Within HSE06, InAl$_2$C (#12) is found to have a theoretical E$_g$ of 0.0 eV.